compound & case & theory & remark & minimum resonant phonon-scattering frequency, sharp or broad, from the phase shifts δ(ω) [THz] \\
\hline
4H-carborundum & substitutional Hf impurity at the Si site (Hf_Si), 4H structure, k site of the Si sublattice, charge-neutral defect & PBEsol (partly with r2SCAN force constants) + T-matrix & not checked against measurements; from a small supercell, whose images affect the defect strongly & 3.1 \\